intermetallic NiPd6Zn in P4/mmm, tetragonal / r2SCAN / bulk modulus K 176 GPa
Cu2GaTeSe2 in Cc, monoclinic / r2SCAN / per-atom electron population of the occupied Cu(3d) states 9.7 / normalized first moment of the occupied Cu 3d projected density of states about EF -2.31 eV / per-atom electron population of the occupied Ga(4s) states 1.1 / normalized first moment of the occupied Ga 4s projected density of states about EF -7.35 eV / per-atom electron population of the occupied Ga(4p) states 1.7 / per-atom electron population of the occupied Te(5s) states 1.8
intermetallic Ca2RhAl3 in P63/mmc, hexagonal / r2SCAN / 450 nm reflectance 58 % / 550 nm reflectance 53 % / 633 nm reflectance 55 % / 650 nm reflectance 55 %
Na2BaThTe4 in P2/m / r2SCAN+rVV10 / me* 0.70 m0
ScSnF7 (scandium tin fluoride) in P21/c, monoclinic / r2SCAN / convex hull distance ΔE_hull 0.0 meV per atom / atomization energy per atom 4.88 eV per atom / crystal density 4.20 g/cc / DFT+SOC formation energy -3.380 eV per atom
intermetallic Sr2MgCu4Sn3 in P-4m2, tetragonal / r2SCAN / distance between the nearest copper and tin atoms 2.59 Å / distance between the nearest magnesium and copper atoms 2.66 Å / distance between the nearest strontium and copper atoms 3.40 Å
intermetallic La2Pt4AuSn3 in P-4m2, tetragonal, Mössbauer hyperfine parameters of 119Sn / r2SCAN / average isomer shift relative to CaSnO3 or SnO2 1.61 mm/s
intermetallic Ag5Ga2Al2 in C2/m, monoclinic / r2SCAN / product of resistivity and electron mean free path along the least favourable axis 15.4 ×10⁻¹⁶ Ω m²